Formula, Space group, System, Method, Remark, Result
bixbyite yttrium sesquioxide, "Ia-3, #206", "Fe hopping between interstitial positions, q = +3, unpaired electrons: 5", r2SCAN, -, migration barrier for 3D percolation 1.33 eV
ZrO2, P21/c, "Sb migration by the interstitial mechanism, monoclinic, charge -1", r2SCAN, -, Em in the (1 0 0) plane 1.68 eV; three-dimensional diffusion barrier (upper limit) 2.37 eV
sellaite (magnesium difluoride), -, "migration of the Mg vacancy, ion charge: 2, path: the easiest", HSE06 on a learned potential's paths, -, diffusion energy barrier 1.07 eV
FeGe2Y, "P21/m, #11", "Ge hopping between interstitial positions, path: the easiest", r²SCAN on a learned potential's paths, -, diffusion energy barrier 0.16 eV
YF3, -, "F migration by the vacancy mechanism, orthorhombic, charge +1", RPA+ on HSE06's orbitals, not checked against measurements, migration barrier for a nearest-neighbor hop of 2.51 Å 0.12 eV
elemental rhodium (Rh), -, diffusion of the In(Rh)-Vac(Rh) complex, r2SCAN, -, "migration barrier for 3D percolation 1.97 eV; highest TS energy among impurity hops 0.84 eV; activation energy of diffusion 3.53 eV; formation energy of a vacancy 1.81 eV; Eb (solute–vacancy, positive = attractive) 0.25 eV"
GaP, -, "Zn migration by the interstitial mechanism, zinc-blende, charge +2", CCSD(T) embedded in RPA+, "The region's orbitals weren't clearly set apart from the rest in both structures, so the two regions may not be alike", migration energy Em for 3D transport 0.66 eV
Y3Al5O12, Ia-3d, "P migration by the interstitial mechanism, garnet, charge +5", HSE06, -, migration barrier for 3D percolation 3.12 eV
tetragonal tin(II) oxide, "P4/nmm, #129", "Ar hopping between interstitial positions, q = 0", r2SCAN, "The lowest form's or the saddle's largest moves, in the smaller cell and then in HSE06, add up to over 0.8 Å, so HSE06's value is less sure", Em in the (0 0 1) plane 0.13 eV; three-dimensional diffusion barrier (upper limit) 1.53 eV
YOF, R-3m, "Br migration by the interstitial mechanism, rhombohedral, charge +1", HSE06, -, migration barrier for 3D percolation 1.97 eV
magnesium monoxide (MgO), -, "Zn hopping between interstitial positions, q = 0", HSE06, -, migration barrier for 3D percolation 0.87 eV
3C-carborundum, -, "Mo hopping between interstitial positions, q = +1, unpaired electrons: 1", r2SCAN, this method missed its lab check, migration energy Em for 3D transport 1.72 eV
polar orthorhombic hafnium(IV) oxide, -, "F hopping between interstitial positions, q = -1", HSE06, this method missed its lab check, activation energy for migration along [1 0 0] 0.84 eV
tetragonal strontium titanium trioxide, "I4/mcm, #140", "Sb hopping between interstitial positions, q = +5", HSE06, -, migration barrier for 3D percolation 3.79 eV
zinc telluride (ZnTe), -, "C hopping between interstitial positions, q = 0", HSE06, -, migration barrier for 3D percolation 0.98 eV
α-quartz germanium(IV) oxide, "P3121, #152", "diffusion of the Cl(O)-Vac(O) complex, q = +3", HSE06, "The guest and the vacancy have formal charges of one sign, so they may repel, and be kept together only by the definition", migration barrier Em in the [0 0 1] direction 2.70 eV; highest TS energy among impurity hops 1.44 eV